First-principles data

crystal	symmetry	case	functional	remark	result
Sb_i in amorphous SiO2	-	charge -1, mean over cells' lowest sites	r²SCAN	a learned potential made the glass	Bader partial charge of antimony 0.20 e; net spin magnetization 0 μ_B
single Sb atom on freestanding 1H-WS2 monolayer with one S vacancy in the top S layer	-	where it lands from below	r2SCAN+rVV10	-	Bader partial charge of antimony 0.07 e; Hirshfeld atomic spin moment, Sb 2.72 μ_B; net spin magnetization 3 μ_B; minimum Sb–S distance 3.63 Å
aluminum arsenide (AlAs)	F-43m	antimony replacing aluminum at the intrinsic stacking fault on the (111) plane, charge 0	r²SCAN	-	Bader charge of Sb at the site nearest the fault plane 0.60 e; d_min(Sb–X) at the site nearest the fault plane, X = any neighboring atom 2.748 Å; QTAIM charge of Sb at a site remote from the fault 0.60 e; shortest bond length of Sb in the bulk-like region away from the fault 2.749 Å; V_rel (far from the fault) 18.8 Å3
Ir	Fm-3m	antimony replacing iridium at the intrinsic stacking fault on the (111) plane	r²SCAN	-	Bader charge of Sb at the site nearest the fault plane 1.03 e; d_min(Sb–X) at the site nearest the fault plane, X = any neighboring atom 2.754 Å; QTAIM charge of Sb at a site remote from the fault 1.03 e; shortest bond length of Sb in the bulk-like region away from the fault 2.751 Å; V_rel (far from the fault) 5.0 Å3
bare GaSb(110)	-	surface Sb atom (bonded to 3 Ga; level with the surface's top heavy atom; one of 6 alike)	r2SCAN on r2SCAN+rVV10 geometries	less sure, as electrons probably drifted into a level that the hole pulls down	net Bader charge of the core-ionized antimony atom, core-hole charge included -0.36 e
interstitial Sb atom in amorphous hydrogenated silicon carbonitride, a-SiCN:H, containing 39 at.% H	-	charge +3, mean over cells' lowest sites	r²SCAN	the glass is a bond-switching model	Bader partial charge of antimony 1.51 e; net spin magnetization 0 μ_B
one Sb atom on free-standing monolayer 1T-PtS2 with one S vacancy in the upper face	-	where it lands from above	r2SCAN+rVV10	-	Bader partial charge of antimony 0.75 e; Hirshfeld atomic spin moment, Sb 0.17 μ_B; net spin magnetization 1 μ_B; minimum Sb–Pt distance 2.61 Å
Si	Fd-3m	Sb on Si's site at the coherent twin boundary on (111), charge +1	r2SCAN (VASP)	-	Bader charge of Sb at the site nearest the fault plane -0.4 e; minimum Sb–Si separation for the site nearest the fault plane 2.562 Å; off-center displacement of Sb at the site closest to the fault plane 0.01 Å; QTAIM charge of Sb at a site remote from the fault -0.4 e; d_min(Sb–Si) far from the fault 2.559 Å; off-site shift Δr(Sb) at a site remote from the fault 0.00 Å
one Sb atom on free-standing graphene with a four-atom hole (one C and its three neighbours) whose 6 rim atoms each carry one H	-	where it lands	r2SCAN+rVV10	-	Bader partial charge of antimony 0.72 e; Hirshfeld atomic spin moment, Sb 0.81 μ_B; net spin magnetization 1 μ_B; minimum Sb–C distance 2.22 Å
one Sb atom on free-standing monolayer 1H-NbS2 with two S vacancies, one in each face and as close as they can be	-	where it lands	rev-vdW-DF2	-	Bader partial charge of antimony 0.17 e; Hirshfeld atomic spin moment, Sb 0.00 μ_B; net spin magnetization 0 μ_B; minimum Sb–Nb distance 2.93 Å
β-Si3N4	P63/m	substitutional antimony on the nitrogen site (Sb_N), charge -2, on the N site with 3 Si at 1.73 to 1.74 Å, atom: Sb with 5 Si at 2.37 to 2.99 Å and 4 N at 2.71 to 2.99 Å, part of the defect	r²SCAN	-	Sb Bader charge q (ground state) -0.12 e
C	Fd-3m	Sb substituting for C at the (111) coherent twin boundary, charge +1	r²SCAN	-	Bader charge of Sb at the site nearest the fault plane 2.05 e; d_min(Sb–X) at the site nearest the fault plane, X = any neighboring atom 1.874 Å; QTAIM charge of Sb at a site remote from the fault 2.07 e; shortest bond length of Sb in the bulk-like region away from the fault 1.872 Å
Ru	Fm-3m	Sb substituting for Ru at the (111) coherent twin boundary	r²SCAN	-	Bader charge of Sb at the site nearest the fault plane 0.40 e; d_min(Sb–X) at the site nearest the fault plane, X = any neighboring atom 2.719 Å; QTAIM charge of Sb at a site remote from the fault 0.34 e; shortest bond length of Sb in the bulk-like region away from the fault 2.761 Å; V_rel (far from the fault) 6.5 Å3
Fe	Im-3m	cleavage through a sheet of Sb on Fe sites in the (110) plane, 4.55 Sb per nm² or 1 per 4 primitive cells of the plane, neutral cell, cut between atomic planes 1.97 Å apart, with Sb on the relaxed surface after cleaving	PBEsol	-	partial charge on antimony from Bader analysis -0.07 e; minimum Sb-Fe distance 2.544 Å; height h_Sb above the highest host surface atom 0.72 Å; Sb magnetic moment 0.05 μ_B
Cu	Fm-3m	cleavage through a sheet of Sb on Cu sites in the (100) plane, 3.92 Sb per nm² or 1 per 4 primitive cells of the plane, neutral cell, cut between atomic planes 1.79 Å apart, with Sb in the crystal before cleaving	r²SCAN	-	partial charge on antimony from Bader analysis 0.12 e; minimum Sb-Cu distance 2.527 Å; elongation along the sheet normal 0.42 Å
Rh	Fm-3m	Sb substituting for Rh at the unstable stacking fault for 1/6[11-2] slip on (111)	r²SCAN	-	Bader charge of Sb at the site nearest the fault plane 0.70 e; d_min(Sb–X) at the site nearest the fault plane, X = any neighboring atom 2.671 Å; QTAIM charge of Sb at a site remote from the fault 0.72 e; shortest bond length of Sb in the bulk-like region away from the fault 2.72 Å; V_rel (far from the fault) 5.5 Å3
an extra Sb atom in amorphous Si3N4	-	charge -1, mean over cells' lowest sites	r²SCAN	a learned potential made the glass; the guest binds to a flaw of the glass in some cells	Bader partial charge of antimony 0.45 e; net spin magnetization 0 μ_B
single Sb atom on freestanding monolayer h-BN with a tetravacancy (one B and its three nearest neighbours missing)	-	where it lands	r2SCAN+rVV10	-	Bader partial charge of antimony 0.12 e; Hirshfeld atomic spin moment, Sb 0.75 μ_B; net spin magnetization 1 μ_B; minimum Sb–B distance 2.23 Å
GaAs	F-43m	Sb on Ga's site at the intrinsic stacking fault on (111), charge 0	r2SCAN (VASP)	-	Bader charge of Sb at the site nearest the fault plane 0.6 e; minimum Sb–As separation for the site nearest the fault plane 2.751 Å; off-center displacement of Sb at the site closest to the fault plane 0.05 Å; QTAIM charge of Sb at a site remote from the fault 0.6 e; d_min(Sb–As) far from the fault 2.737 Å; off-site shift Δr(Sb) at a site remote from the fault 0.04 Å
Co	P63/mmc	cleavage through a sheet of Sb on Co sites in the (0001) plane, 4.78 Sb per nm² or 1 per 4 primitive cells of the plane, neutral cell, cut between atomic planes 1.98 Å apart, with Sb in the crystal before cleaving	PBEsol	-	partial charge on antimony from Bader analysis 0.37 e; minimum Sb-Co distance 2.457 Å; Sb magnetic moment 0.07 μ_B; elongation along the sheet normal 0.22 Å
zinc telluride (ZnTe)	F-43m	Sb substituting for Te at the (111) coherent twin boundary, a rotation twin, charge -1	r²SCAN	-	Bader charge of Sb at the site nearest the fault plane -0.48 e; d_min(Sb–X) at the site nearest the fault plane, X = any neighboring atom 2.552 Å; QTAIM charge of Sb at a site remote from the fault -0.48 e; shortest bond length of Sb in the bulk-like region away from the fault 2.551 Å
single Sb atom on freestanding 1H-MoSe2 monolayer with one Se vacancy in the top Se layer	-	where it lands from below	r2SCAN+rVV10	-	Bader partial charge of antimony 0.35 e; Hirshfeld atomic spin moment, Sb 1.63 μ_B; net spin magnetization 1 μ_B; minimum Sb–Se distance 2.59 Å
single Sb atom on freestanding 1H-WSe2 monolayer with an Se divacancy formed by removing the top and bottom Se atoms of one column	-	where it lands	r2SCAN+rVV10	-	Bader partial charge of antimony 0.04 e; Hirshfeld atomic spin moment, Sb 0.23 μ_B; net spin magnetization 1 μ_B; minimum Sb–W distance 2.76 Å
one Sb atom on suspended single-layer 1H-MoS2 with two adjacent S2 double vacancies, each an empty column	-	where it lands	r2SCAN+rVV10	-	Bader partial charge of antimony 0.15 e; Hirshfeld atomic spin moment, Sb 0.23 μ_B; net spin magnetization 1 μ_B; minimum Sb–Mo distance 2.71 Å
free-standing monolayer 1T-PtSe2 with one Pt vacancy and one adsorbed Sb atom	-	where it lands from above	r2SCAN+rVV10	-	Bader partial charge of antimony 0.53 e; Hirshfeld atomic spin moment, Sb 0.52 μ_B; net spin magnetization 1 μ_B; minimum Sb–Se distance 2.56 Å
single Sb adatom on a free-standing pristine 1T-HfS2 monolayer	-	where it lands	r2SCAN+rVV10	-	Bader partial charge of antimony 0.37 e; Hirshfeld atomic spin moment, Sb 0.81 μ_B; net spin magnetization 1 μ_B; minimum Sb–S distance 2.42 Å; minimum Sb–Hf distance 3.01 Å
InP	F-43m	Sb on P's site at the antiphase boundary on (110), after sliding sideways from the ideal structure, charge 0	r²SCAN	-	Bader charge of Sb at the site nearest the fault plane -0.21 e; d_min(Sb–X) at the site nearest the fault plane, X = any neighboring atom 2.505 Å; QTAIM charge of Sb at a site remote from the fault -0.59 e; shortest bond length of Sb in the bulk-like region away from the fault 2.749 Å; V_rel (far from the fault) 15.8 Å3
rutile SnO2	P42/mnm	Sb on Sn's site next to a vacancy of O, charge +1, atom: Sb with 5 O at 2.07 to 2.13 Å, part of the defect	r²SCAN	the vacancy's electrons may be shared out unevenly	Sb Bader charge q (ground state) 2.12 e
Pt	Fm-3m	Sb substituting for Pt at the (111) coherent twin boundary	r²SCAN	-	Bader charge of Sb at the site nearest the fault plane 1.11 e; d_min(Sb–X) at the site nearest the fault plane, X = any neighboring atom 2.801 Å; QTAIM charge of Sb at a site remote from the fault 1.13 e; shortest bond length of Sb in the bulk-like region away from the fault 2.795 Å; V_rel (far from the fault) 4.3 Å3
SiC	P63mc	substitutional Sb on the Si site at the (4,4) quadruple Shockley stacking fault on the (0001) plane, 4H polytype, Zhdanov numbers counted towards the Si face, charge +1	r2SCAN (VASP)	-	Bader charge of Sb at the site nearest the fault plane 1.7 e; minimum Sb–C separation for the site nearest the fault plane 2.062 Å; off-center displacement of Sb at the site closest to the fault plane 0.00 Å; QTAIM charge of Sb at a site remote from the fault 1.7 e; d_min(Sb–C) far from the fault 2.062 Å; off-site shift Δr(Sb) at a site remote from the fault 0.00 Å